DFT results

Crystal; System; Method; Remark; Ferroelectric switching energy barrier [meV per formula unit]; Energy of the switched state relative to the initial state, with the dopant sites unchanged [meV per formula unit]; P_s = ΔP/2 along the c axis [μC cm⁻²]
polar orthorhombic (Pca21) Hf0.5Zr0.5O2 with Ce on 6.25% of the cation sites; (001) film at -1% biaxial strain, one quasi-random Hf15Zr15Ce2O64 cell, uniform polarization reversal with oxygen crossing the cation planes, through Pbcm; DFT-r2SCAN; not checked against measurements; 155.1; -0.1; 69.2